When ZnGeP2 (I-42d) is measured, the electronic permittivity is 10.07 (chalcopyrite). At the r2SCAN+D3 level, chalcopyrite-type zinc germanium phosphide shows an ion-clamped dielectric constant of 10.5.
According to RPBE, siderite (FeCO3) in R-3c has an ion-clamped dielectric constant of 4.51.